Calculated properties

We ran PET-OMat-S (machine-learned potential) on MnFe3 in P-6m2, no. 187 and found that its total-energy difference E − E_P2/m is -12.43 meV per atom.
We ran SevenNet-l3i5 (machine-learned potential) on Ta5Sb in P-62m, no. 189 (remark: doubtful) and found that its total-energy difference E − E_P2/m is 41.53 meV per atom.
When SnSTe in R-3m, no. 166 is calculated with PET-OMAD-S (machine-learned potential) (remark: doubtful: it includes the strain energy of another functional's geometry), the total-energy difference E − E_P2/m is 24.30 meV per atom.